## orthorhombic NaPd3Si2 in Imm2, r2SCAN-relaxed structure, c < a < b
r2SCAN meta-GGA results
ballistic conductance per unit area across the (111) plane: 0.264 ×10¹⁵ S/m²

## orthorhombic Mo2BC in Cmcm, r2SCAN-relaxed structure, c < a < b
DFT (PBEsol) results
remark: the lattice has imaginary phonons at 295 K in one or more functionals
ballistic conductance per unit area across the (001) plane: 0.766 ×10¹⁵ S/m²
ballistic conductance per unit area across the (100) plane: 0.786 ×10¹⁵ S/m²
ballistic conductance per unit area across the (010) plane: 0.411 ×10¹⁵ S/m²
ballistic conductance per unit area across the (110) plane: 0.778 ×10¹⁵ S/m²
ballistic conductance per unit area across the (101) plane: 0.762 ×10¹⁵ S/m²
ballistic conductance per unit area across the (011) plane: 0.759 ×10¹⁵ S/m²

## cubic Pd3In in Pm-3m, r²SCAN geometry
r²SCAN with spin–orbit coupling results
ballistic conductance per unit area across the (001) plane: 0.723 ×10¹⁵ S/m²
ballistic conductance per unit area across the (110) plane: 0.742 ×10¹⁵ S/m²
ballistic conductance per unit area across the (111) plane: 0.745 ×10¹⁵ S/m²

## orthorhombic HfPtSi in Pnma, structure optimized with r2SCAN, axes chosen so that c > a > b
r²SCAN with spin–orbit coupling results
remark: its Fermi surface is small, so slight doping could change this greatly
ballistic conductance per unit area across the (111) plane: 0.0446 ×10¹⁵ S/m²

## orthorhombic CuSe2, r2SCAN-relaxed structure, c < a < b
r2SCAN meta-GGA results
ballistic conductance per unit area across the (001) plane: 0.525 ×10¹⁵ S/m²
ballistic conductance per unit area across the (100) plane: 0.613 ×10¹⁵ S/m²
ballistic conductance per unit area across the (010) plane: 0.456 ×10¹⁵ S/m²
ballistic conductance per unit area across the (110) plane: 0.587 ×10¹⁵ S/m²
ballistic conductance per unit area across the (101) plane: 0.555 ×10¹⁵ S/m²
ballistic conductance per unit area across the (011) plane: 0.532 ×10¹⁵ S/m²

## Heusler Ni2TaAl
r²SCAN with spin–orbit coupling results
remark: not checked against measurements; the lattice has imaginary phonons at 295 K in one or more functionals
ballistic conductance per unit area across the (001) plane: 0.587 ×10¹⁵ S/m²
ballistic conductance per unit area across the (110) plane: 0.622 ×10¹⁵ S/m²
ballistic conductance per unit area across the (111) plane: 0.654 ×10¹⁵ S/m²
ballistic conductance per area, mean over all planes: 0.626 ×10¹⁵ S/m²

## orthorhombic MoPt in Pmma
r2SCAN meta-GGA results
remark: not checked against measurements
ballistic conductance per unit area across the (111) plane: 0.850 ×10¹⁵ S/m²
ballistic conductance per area, mean over all planes: 0.759 ×10¹⁵ S/m²

## Heusler LiRhGa2, r²SCAN geometry
r²SCAN with spin–orbit coupling results
ballistic conductance per unit area across the (001) plane: 0.922 ×10¹⁵ S/m²
ballistic conductance per unit area across the (110) plane: 0.885 ×10¹⁵ S/m²
ballistic conductance per unit area across the (111) plane: 0.919 ×10¹⁵ S/m²

## orthorhombic V3B4 in Immm, r²SCAN geometry, a < b < c setting
LAK results
ballistic conductance per unit area across the (001) plane: 0.716 ×10¹⁵ S/m²
ballistic conductance per unit area across the (100) plane: 0.888 ×10¹⁵ S/m²
ballistic conductance per unit area across the (010) plane: 0.785 ×10¹⁵ S/m²
ballistic conductance per unit area across the (110) plane: 0.797 ×10¹⁵ S/m²
ballistic conductance per unit area across the (101) plane: 0.881 ×10¹⁵ S/m²
ballistic conductance per unit area across the (011) plane: 0.781 ×10¹⁵ S/m²

## orthorhombic YPd in Cmcm
DFT (PBEsol) results
remark: not checked against measurements
ballistic conductance per unit area across the (111) plane: 0.681 ×10¹⁵ S/m²
ballistic conductance per area, mean over all planes: 0.614 ×10¹⁵ S/m²

## LuNi4As2 in P42/mnm, r2SCAN structure
r²SCAN with spin–orbit coupling results
ballistic conductance per unit area across the (001) plane: 0.562 ×10¹⁵ S/m²
ballistic conductance per unit area across the (100) plane: 0.328 ×10¹⁵ S/m²
ballistic conductance per unit area across the (110) plane: 0.343 ×10¹⁵ S/m²
ballistic conductance per unit area across the (101) plane: 0.525 ×10¹⁵ S/m²
ballistic conductance per unit area across the (111) plane: 0.499 ×10¹⁵ S/m²

## orthorhombic Hf3As2 in Pnma, r²SCAN geometry, b < c < a setting
r2SCAN meta-GGA results
ballistic conductance per unit area across the (111) plane: 0.217 ×10¹⁵ S/m²

## Ti2AlC MAX phase in P63/mmc
r²SCAN with spin–orbit coupling results
remark: not checked against measurements
ballistic conductance per unit area across the (0001) plane: 0.182 ×10¹⁵ S/m²
ballistic conductance per unit area across the (10-10) plane: 0.542 ×10¹⁵ S/m²
ballistic conductance per unit area across the (11-20) plane: 0.521 ×10¹⁵ S/m²
ballistic conductance per unit area across the (10-11) plane: 0.538 ×10¹⁵ S/m²
ballistic conductance per area, mean over all planes: 0.453 ×10¹⁵ S/m²

## YAu in Cmcm, r2SCAN structure, axes a < c < b
HSE06 hybrid DFT results
ballistic conductance per unit area across the (001) plane: 0.486 ×10¹⁵ S/m²
ballistic conductance per unit area across the (100) plane: 0.477 ×10¹⁵ S/m²
ballistic conductance per unit area across the (010) plane: 0.421 ×10¹⁵ S/m²
ballistic conductance per unit area across the (110) plane: 0.494 ×10¹⁵ S/m²
ballistic conductance per unit area across the (101) plane: 0.519 ×10¹⁵ S/m²
ballistic conductance per unit area across the (011) plane: 0.478 ×10¹⁵ S/m²

## tetragonal SrNi2Sb2 in I4/mmm, r²SCAN geometry
HSE06 hybrid DFT results
ballistic conductance per unit area across the (001) plane: 0.560 ×10¹⁵ S/m²
ballistic conductance per unit area across the (100) plane: 0.499 ×10¹⁵ S/m²
ballistic conductance per unit area across the (110) plane: 0.485 ×10¹⁵ S/m²
ballistic conductance per unit area across the (101) plane: 0.516 ×10¹⁵ S/m²
ballistic conductance per unit area across the (111) plane: 0.497 ×10¹⁵ S/m²

## V3GeN in Cmcm, r2SCAN structure, axes a < c < b
LAK results
remark: a lower, magnetic state may exist
ballistic conductance per unit area across the (001) plane: 0.622 ×10¹⁵ S/m²
ballistic conductance per unit area across the (100) plane: 0.584 ×10¹⁵ S/m²
ballistic conductance per unit area across the (010) plane: 0.554 ×10¹⁵ S/m²
ballistic conductance per unit area across the (110) plane: 0.586 ×10¹⁵ S/m²
ballistic conductance per unit area across the (101) plane: 0.626 ×10¹⁵ S/m²
ballistic conductance per unit area across the (011) plane: 0.649 ×10¹⁵ S/m²

## D022 Al3Ta, r²SCAN geometry
LAK results
ballistic conductance per unit area across the (001) plane: 0.147 ×10¹⁵ S/m²
ballistic conductance per unit area across the (100) plane: 0.128 ×10¹⁵ S/m²
ballistic conductance per unit area across the (110) plane: 0.125 ×10¹⁵ S/m²
ballistic conductance per unit area across the (101) plane: 0.136 ×10¹⁵ S/m²
ballistic conductance per unit area across the (111) plane: 0.130 ×10¹⁵ S/m²

## orthorhombic CaPtGa in Pnma, structure optimized with r2SCAN, axes chosen so that c > a > b
r2SCAN meta-GGA results
ballistic conductance per unit area across the (111) plane: 0.574 ×10¹⁵ S/m²

## Ti2AlN in P63/mmc
RPBE results
remark: not checked against measurements
ballistic conductance per unit area across the (0001) plane: 0.467 ×10¹⁵ S/m²
ballistic conductance per unit area across the (10-10) plane: 0.493 ×10¹⁵ S/m²
ballistic conductance per unit area across the (11-20) plane: 0.494 ×10¹⁵ S/m²
ballistic conductance per unit area across the (10-11) plane: 0.507 ×10¹⁵ S/m²
ballistic conductance per area, mean over all planes: 0.518 ×10¹⁵ S/m²

## Nb4B3C2 in Cmcm, r2SCAN structure, axes c < a < b
LAK results
ballistic conductance per unit area across the (111) plane: 0.416 ×10¹⁵ S/m²

## CsCl-type ScIr, r²SCAN geometry
DFT (PBEsol) results
ballistic conductance per unit area across the (001) plane: 0.273 ×10¹⁵ S/m²
ballistic conductance per unit area across the (110) plane: 0.299 ×10¹⁵ S/m²
ballistic conductance per unit area across the (111) plane: 0.307 ×10¹⁵ S/m²

## orthorhombic La2CuGe6 in Amm2, structure optimized with r2SCAN, axes chosen so that c > a > b
LAK results
ballistic conductance per unit area across the (111) plane: 0.309 ×10¹⁵ S/m²

## YPdZn in Pnma, r2SCAN structure, axes b < a < c
DFT (PBEsol) results
ballistic conductance per unit area across the (111) plane: 0.563 ×10¹⁵ S/m²

## D0a MoNi3, in the setting with a < b
r2SCAN meta-GGA results
remark: not checked against measurements
ballistic conductance per unit area across the (111) plane: 0.691 ×10¹⁵ S/m²
ballistic conductance per area, mean over all planes: 0.726 ×10¹⁵ S/m²